DFT results

## KNi3P2 (C2/m, #12)
r2SCAN meta-GGA results
formation energy from the elements: -0.50 eV/atom